Simulation summary

We ran DFT (r2SCAN) on O interstitial solute at the Sigma 3 (111) symmetric tilt grain boundary with [1-10] tilt axis in CsCl-type RhAl (solute at its minimum-energy site, area per solute 0.61 nm²) and found that its r_min(O–Al) measured from the solute is 1.76 Å, its r_min(O–Rh) measured from the solute is 2.42 Å and its V_Vor(O solute) is 11.2 Å³. When interstitial O at the (211) twin boundary in θ-CuAl2 (solute at its minimum-energy site, area per solute 0.74 nm²) is calculated with DFT (r2SCAN), the r_min(O–Al) measured from the solute is 1.85 Å and the V_Vor(O solute) is 11.0 Å³. We ran DFT (r2SCAN) on interstitial O at the coincidence interface of Al-terminated θ-CuAl2(001) with TiN(001) (most stable site, one solute atom per 0.72 nm², matched at 1:4 surface cells, rotated by 0°, TiN strained by 0.3% and 0.3%) (remark: an idealized interface, with no sites tried inside the TiN) and found that its r_min(O–Al) measured from the solute is 1.89 Å, its r_min(O–Ti) measured from the solute is 2.02 Å, its Bader charge of the O solute is -1.75 e and its V_Vor(O solute) is 10.4 Å³. When interstitial oxygen at the (310)[001] Σ5 symmetric tilt grain boundary of L1₂ Al3Sc (solute at its minimum-energy site, area per solute 1.06 nm²) is calculated with DFT (r2SCAN), the r_min(O–Al) measured from the solute is 1.80 Å, the r_min(O–Sc) measured from the solute is 2.05 Å and the V_Vor(O solute) is 12.9 Å³.